Simulation summary

monoclinic Al₆SnO₁₁ (space group C2/m) | DFT (r2SCAN) | magnetic moment: 0.00 Bohr magnetons per atom
tetragonal Ca₂NiAl₄Si₂ (space group I4/mmm) | DFT (r2SCAN) | magnetic moment: 0.00 Bohr magnetons per atom